First-principles data

MACE-MPA-0 (machine-learned potential) predicts that Ta12Cu3Ni (I4/mmm) has a formation energy per atom of 0.06 eV atom⁻¹.
DFT (PBEsol) gives Y3MoSe6 (R-3) a formation energy per atom of -1.37 eV atom⁻¹.
DFT (r2SCAN) gives AlCo2Cu5 (C2/m) (remark: doubtful: it includes the strain energy of another functional's geometry) a formation energy per atom of 0.01 eV atom⁻¹.
DFT (r2SCAN) predicts that Zr3Ta5N8 (Amm2) has a formation energy per atom of -1.45 eV atom⁻¹.
r2SCAN+rVV10 predicts that Mg2Ga (P-62c) (remark: doubtful: it includes the strain energy of another functional's geometry) has a formation energy per atom of -0.15 eV atom⁻¹. As measured, it has a formation enthalpy of -27.2 kJ/mol, or -0.0941 eV/atom (derived from measured fusion and liquid mixing enthalpies, fusion and mixing calorimetry).
MS0 predicts that SnGe4C (Cm) (remark: doubtful: it includes the strain energy of another functional's geometry) has a formation energy per atom of 0.41 eV atom⁻¹.
optB88-vdW predicts that ordered Sn0.5Ge0.5Se (Imma) (remark: doubtful: it includes the strain energy of another functional's geometry) has a formation energy per atom of -0.37 eV atom⁻¹.
LAK predicts that Sc3Pd2In4 (P-6) (remark: doubtful: it includes the strain energy of another functional's geometry) has a formation energy per atom of -0.61 eV atom⁻¹.